Compound	System	Functional	Remark	Stable charge state at the a-InGa3Zn2O8 VBM [e]	Thermodynamically stable charge state for EF at the a-InGa3Zn2O8 CBM [e]
N on O's site near the interface of amorphous Al2O3 on amorphous InGa3Zn2O8	5.2 Å into the amorphous Al2O3 from interface 1, at a site bonded to 4 Al	HISS	one site in one model; shallow levels aren't counted; includes a wider rearrangement of the stack; a more oxidized form may be more stable	5	-1
Sn replacing Ga near the interface of an amorphous HfO2 layer on amorphous InGa3Zn2O8	0.4 Å deep in the a-InGa3Zn2O8 layer measured from interface 2, bonded to 4 O	TASK	one site in one model; shallow levels aren't counted	1	-1